Computed values

When HgZn$_{3}$S$_{4}$ (Cm, monoclinic) (at 2 GPa) is calculated with MACE-MPA-0 (machine-learned potential), the lowest optical phonon at the zone centre (negative if imaginary) is 35.04 cm⁻¹.